PET-MAD, by classical dynamics predicts that CuY2TlSe4 [R3m, No. 160] (element: Cu, temperature: 600, vacancies: 0) has an Arrhenius activation energy of Cu diffusivity in the defect-free lattice from MD with a universal interatomic potential of 0.34 eV.
PBEsol against the same structure gives NiTiGe [Pnma, No. 62] (compare: structure) a ΔE (PBEsol) with respect to the trial's reported lower-lying structure of -5 meV atom⁻¹.
r²SCAN predicts that Mg3BN3 [P4/mmm] has a net magnetic moment μ of 0.00 μB per atom.
r2SCAN+rVV10 predicts that LaCuOSe [P4/nmm] has a net magnetic moment μ of 0.00 μB per atom.
BEEF-vdW gives LuI2 [P-3m1] (compare: mixture) a BEEF-vdW formation energy of -1.015 eV atom⁻¹, a standard deviation σ_BEEF of the formation energy E_f of 0.080 eV atom⁻¹, an ensemble error estimate for the energy with respect to the mixture of competing phases of 54 meV atom⁻¹ and an ensemble fraction with E < E(competing-phase mixture) of 0.0 %.
a learned potential, on a structure that the potential relaxed and DFT didn't gives CdCu2Mo2Ti3 [P4/mmm, No. 123] an equilibrium volume V0 from ML force field relaxation only (no DFT relaxation) of 15.47 Å3/atom, a formation energy from a machine-learning potential on its own relaxed structure without DFT relaxation of -0.050 eV atom⁻¹ and a MLIP energy above competing phases (MLIP-relaxed structure, no DFT relaxation) of 70 meV atom⁻¹.
PBE predicts that CuAl2-type In2Ag(110) has a γ_surf of 0.45 J m⁻².
PBEsol predicts that Ir/Co3/Ru2 at −1% strain has a strain energy of the magnetic and capping layers of 1.61 J m⁻².
learned potential, on a structure that it relaxed and DFT didn't gives Ga2NiY(010) [Cmcm, No. 63] a MLIP adsorption energy E_ads of N at the MLIP-relaxed geometry of -0.84 eV.
r2SCAN+rVV10 gives V2CN [R-3m, No. 166] a net magnetic moment μ of 0.00 μB per atom.
r2SCAN+rVV10 gives SrSnO3 [Imma] an enthalpy of formation of -2.56 eV atom⁻¹.
rev-vdW-DF2 predicts that the (001) surface of K4OBr2 [I4/mmm] has a VBM depth below vacuum of 2.80 eV.